Computed values

ordered Hf0.5Zr0.5O2 (No. 31), neutral Zr antisite on the Hf site, 24-site supercell, all Δμ = 0 relative to the elemental phases by r2SCAN (remark: doubtful) => ΔE_f 0.46 eV